Simulation summary

Q: What does r²SCAN+rVV10 give for P21/c ZrO₂ co-doped with 6.25% La on the cation sublattice and 3.12% Cl on the anion sublattice (stress-free, one quasi-random Zr30La2O62Cl2 cell)?
A: The effective CN of La is 6.4, the mean bond length around La is 2.384 Å, the effective CN of Zr is 6.6, the mean bond length around Zr is 2.149 Å, the effective CN of O is 3.4 and the mean bond length around O is 2.154 Å.